First-principles data

the reaction BOC(CH3)(CHC(CH3)(O))* → acac* + B* on Ir(211), acac: acetylacetonate; RPBE//rev-vdW-DF2 (remark: not checked against measurements); surface reaction energy ΔE, each adsorbate in its own cell: 0.11 eV
4H-SiC [P63mc], Ti on Si's site, in its lowest form at each charge; hybrid DFT (HSE06) (remark: not checked against measurements); lowest eigenvalue of the elastic dipole tensor in charge state 0 (positive for lattice expansion): 4.9 eV; middle principal value of the elastic dipole tensor Pij at q = 0 (positive = expands the crystal): 8.8 eV; P1 in the 0 charge state (elastic dipole principal values ordered P1 ≥ P2 ≥ P3, positive for dilatation of the crystal): 8.8 eV
AlH3Cl(a) → AlH3(a) + Cl(a) on IrAl(110)-Al/Ir; harmonic transition-state theory on rev-vdW-DF2 (remark: this method missed its lab check on barriers; a bond is so stretched that an adsorbate may be little more than its pieces); log10(k1/s⁻¹), forward step, T = 200 °C: 5.4; log10(k1/s⁻¹), forward step, T = 300 °C: 6.7; log10(k1/s⁻¹), forward step, T = 400 °C: 7.6; base-10 logarithm of the per-site reverse rate constant in s⁻¹ at 300 °C and unit coverages: 9.8
gas-phase reaction cyclo[CH2CH2CH2CH2CH2] → cyclo[CH2CH2CH2CH2CH] + H; RPBE//PBE0-D3(BJ); ΔH_298K of reaction: 370.1 kJ mol⁻¹
an isolated pair of neutral Sb and W atoms, lowest electronic state found, relative to the separate atoms; scalar-relativistic Hartree-Fock (remark: not checked against measurements); interaction energy at a separation of 0.4 Å: 8270.5 eV; interaction energy at a separation of 0.45 Å: 5711.6 eV; interaction energy at a separation of 0.5 Å: 4072.5 eV; interaction energy at a separation of 0.6 Å: 2226.2 eV; interaction energy at a separation of 0.7 Å: 1278.2 eV; interaction energy at a separation of 0.8 Å: 755.5 eV
CoH(PF3)2* → CoH(PF3)* + PF3* on Co(0001); harmonic transition-state theory on rev-vdW-DF2 (remark: this method missed its lab check on barriers; an earlier saddle may be higher; the saddle is mainly another motion than the bond's breaking); log10(k1/s⁻¹), forward step, T = 200 °C: 9.1; log10(k1/s⁻¹), forward step, T = 300 °C: 9.8; log10(k1/s⁻¹), forward step, T = 400 °C: 10.3
hydrogen-terminated silicon (110) with one Si-H bond per top-layer atom, etch step (*Si)(*SiH)SiH2 + H(g) → (*Si)SiH3 + *SiH• (H• breaking the Si-Si chain bond; once the site has reacted with 1 H2), 1.25 nm² supercell; RPBE//r²SCAN+rVV10 (remark: not checked against measurements); relative energy of the product at the best site found (separated reactants as zero): -0.73 eV
the aqueous conversion of [Ca(OH)2(H2O)6] (distorted dodecahedral, singlet) to [Ca(OH)2(H2O)4] (octahedral, singlet), balanced by liquid water; LC-ωPBE-D3(BJ)/SMD//B3LYP-D4 with no outer waters (remark: not checked against measurements); change in standard Gibbs free energy at 25 °C: -1.3 kJ mol⁻¹